DFT results

## Mg7Ga in Fm-3m
DFT (LDA) results
lowest zone-center optical phonon frequency (negative if imaginary): 94.12 1/cm

## Sr2CdSb2 in Cmc21, -1% uniaxial strain along [001]
DFT (r2SCAN) results
lowest zone-center optical phonon frequency (negative if imaginary): 52.20 1/cm

## ordered Sn0.25Ge0.75Se in P3m1
r2SCAN+rVV10 results
remark: doubtful: it relaxed to a cell whose proportions differ from the given one's by over 8%
lowest zone-center optical phonon frequency (negative if imaginary): 54.20 1/cm

## Hf3ZrN4 in Cmmm
DFT-PBEsol results
lowest zone-center optical phonon frequency (negative if imaginary): 119.1 1/cm
electron-phonon coupling constant λ: 0.692
electronic mean free path ℓ at room temperature: 5.889 nm

## Ir7Ga in Fm-3m
DFT-PBEsol results
lowest zone-center optical phonon frequency (negative if imaginary): 80.51 1/cm
electron-phonon coupling constant λ: 0.426
electronic mean free path ℓ at room temperature: 7.191 nm

## VPd2Al in Fm-3m, on the lattice of VNi2Al
SevenNet-0 (machine-learned potential) results
lowest zone-center optical phonon frequency (negative if imaginary): 199.0 1/cm

## AgGaGeO4 in I-4
DFT-PBEsol results
lowest zone-center optical phonon frequency (negative if imaginary): 60.51 1/cm
mean electronic dielectric constant ε∞: 3.837
static refractive index n(0) averaged over directions: 1.959

## In4NAs3 in Amm2, -2.25% biaxial strain parallel to (001)
hybrid DFT (HSE06) results
lowest zone-center optical phonon frequency (negative if imaginary): 36.50 1/cm

## LaIr2B2N in I4/mmm
SevenNet-0 (machine-learned potential) results
lowest zone-center optical phonon frequency (negative if imaginary): 67.28 1/cm

## double perovskite strontium aluminum niobate
DFT-PBEsol results
remark: doubtful: two programs disagree under PBEsol
lowest zone-center optical phonon frequency (negative if imaginary): -47.85 1/cm

## Ta5Mo3 in Pmm2
EAM (force field) results
lowest zone-center optical phonon frequency (negative if imaginary): 86.28 1/cm

## YTi2N3 in I4/mmm, under an applied pressure of 3 GPa
SevenNet-0 (machine-learned potential) results
lowest zone-center optical phonon frequency (negative if imaginary): 155.4 1/cm

## Cu2ZrBi2 in P-3m1
PET-OMAD-S (machine-learned potential) results
lowest zone-center optical phonon frequency (negative if imaginary): 57.90 1/cm

## Ta3Ni2 in I4/mmm
PET-OMat-S (machine-learned potential) results
lowest zone-center optical phonon frequency (negative if imaginary): 93.83 1/cm

## Sr2CN2F2 in P-3m1
r2SCAN+D3(BJ) results
lowest zone-center optical phonon frequency (negative if imaginary): 69.43 1/cm
mean electronic dielectric constant ε∞: 2.555
static refractive index n(0) averaged over directions: 1.598
extraordinary minus ordinary refractive index: 0.181

## NaO2Cl in C2/c, +1% uniaxial strain along [001]
DFT (r2SCAN) results
lowest zone-center optical phonon frequency (negative if imaginary): 78.39 1/cm
mean electronic dielectric constant ε∞: 2.543
static refractive index n(0) averaged over directions: 1.595

## WCo3Si4 in R3
hybrid DFT (HSE06) results
lowest zone-center optical phonon frequency (negative if imaginary): 162.0 1/cm

## LaSc2In in P4/mmm
DFT-PBEsol results
lowest zone-center optical phonon frequency (negative if imaginary): 85.50 1/cm

## Ta2VCo2Ru in C2/m
MACE-MPA-0 (machine-learned potential) results
lowest zone-center optical phonon frequency (negative if imaginary): 79.77 1/cm

## Sn2Cd3S2Te3 in R-3m
DFT (r2SCAN) results
remark: doubtful: the cell's symmetry or starting geometry may have kept it from a lower structure
lowest zone-center optical phonon frequency (negative if imaginary): -36.86 1/cm

## PdSn2 in Fm-3m
PET-OMAD-S (machine-learned potential) results
lowest zone-center optical phonon frequency (negative if imaginary): 129.8 1/cm

## zinc-blende boron phosphide, +2% [110] uniaxial strain, lateral dimensions fixed
DFT (r2SCAN) results
lowest zone-center optical phonon frequency (negative if imaginary): 788.5 1/cm
mean electronic dielectric constant ε∞: 8.767
static refractive index n(0) averaged over directions: 2.961
expt.: unstrained BP (F-43m): refractive index 3.32 (at 488 nm, 298 K, Brewster angle); unstrained BP (zinc-blende, F-43m): electronic permittivity 8.2

## In3Ga2As2Bi3 in R3m
DFT (r2SCAN) results
lowest zone-center optical phonon frequency (negative if imaginary): 22.31 1/cm

## ScSbNi2O6 in R3
SevenNet-l3i5 (machine-learned potential) results
remark: not the ground state
lowest zone-center optical phonon frequency (negative if imaginary): 154.5 1/cm